Simulation summary

Task: estimate the r²SCAN result for the (101) surface plane of WErC2 (space group Pnma, #62).
Answer: surface energy per unit area 2.09 J/m2

Task: estimate the r²SCAN, against HSE06's band edges result for Al-site Mn (Mn_{Al}) in β-TiAl2O5 (space group Cmcm, #63).
Answer: donor level below the CBM 2.01 eV, acceptor level position above E_v 3.80 eV and energy separation between the deepest defect level and the nearest band edge 2.01 eV

Q: What does the study of a defect (r²SCAN, against HSE06's band edges) give for Ga-site Cr (Cr_{Ga}) in GaZn2CuTe4 (space group I-42m, #121)?
A: The defect formation energy at mid-gap under the most favorable growth conditions is 0.95 eV.

Q: What does r²SCAN give for Heusler FeCo2Si?
A: The cell volume per atom is 11.0 A^3/atom.

Task: estimate the r²SCAN, against HSE06's band edges result for B-site Be (Be_{B}) in c-BP.
Answer: acceptor level position above E_v 0.21 eV and energy separation between the deepest defect level and the nearest band edge 0.21 eV

Q: What does r²SCAN give for the (100) surface plane of In3TeS3 (space group I-43m, #217)?
A: The r2SCAN molecular adsorption energy of H2O is -0.49 eV.

Task: estimate the HSE result for AlLi5Si2O8 (space group C2, #5).
Answer: calculated VBM–CBM gap 6.58 eV

Q: What does r²SCAN+rVV10 give for HgSbAs (space group R3m, #160)?
A: The compression modulus is 19 GPa.

Q: What does r²SCAN+rVV10 give for the (0001) surface plane of HfNiBr6 (space group P-31c, #163)?
A: The IP is 7.11 eV.

Q: What does a hydrogen-like model (on r²SCAN's band mass) give for Ge-site Zn (Zn_{Ge}) in Be2Ge2As3P (space group C2, #5) (remark: a hydrogen-like estimate)?
A: The acceptor level position above E_v is 0.04 eV and the energy separation between the deepest defect level and the nearest band edge is 0.14 eV.

Q: What does r²SCAN+rVV10 give for 2H-NbSe2 (space group P63/mmc) (no spin)?
A: The density is 6.18 g/cc, the cohesive energy (E_coh) is 5.05 eV/atom and the density of states at the Fermi level is 0.962 per eV per atom.
Measurements on NbSe2 (2H, P63/mmc) find a density of 6.3 g/cm³.

Task: estimate the r²SCAN result for Cu3Pt4Ge (space group P4/mmm, #123).
Answer: compression modulus 204 GPa